formula & system & functional & remark & energy of adsorption, negative when adsorption is favorable [eV] & adsorption energy per half Cl$_2$ molecule consumed, free Cl$_2$ as reference [eV] \\
\hline
atomic Cl adsorbed on amorphous SiO2 with 4.1 Si-CH3 per nm² & coverage 0.69 per nm² & r2SCAN+rVV10 & not checked against measurements; one small patch, and a learned potential made the glass; at best metastable, as a reacted form is lower in r2SCAN+rVV10 & -0.43 & 0.88 \\